Simulation summary

With DFT (PBEsol), we obtain for ZrRh2Cu [P4/mmm] an E_f of -0.6 eV/atom.
With GW (G0W0 from HSE06), we obtain for ZnMg2S3 [P-3m1, #164] (constrained to the Mg2ZnSe3 lattice) a computed lowest direct bandgap of 3.436 eV.
Calculations on GaK4Br5 [I4, #79] with rSCAN (remark: doubtful: it includes the strain energy of another functional's geometry) yield an E_f of -1.8 eV/atom.
Calculations on MgSr2Ba [Fm-3m, #225] with PET-OMat-S (machine-learned potential) yield a K0 of 14 GPa.
Calculations on GaAuAg2F6 [C2/m, #12] with r2SCAN meta-GGA yield a min. optical phonon freq. at Γ (imag. as negative) of 53.49 cm-1.
Calculations on GaZnAu4Sc2 [P4/mmm, #123] (constrained to the Sc2Rh4ZnGa lattice) with MS0 yield an electronic density of states near the Fermi level (within about 0.2 eV) of 0.384 states/eV per atom.
With DFT-LDA, we obtain for Pt2Sc3 [P-3m1, #164] an electronic density of states near the Fermi level (within about 0.2 eV) of 0.558 states/eV per atom.
Calculations on Al3In2RhY3 [P-62m, #189] with DFT-LDA yield an average volume per atom of 21 Å³/atom.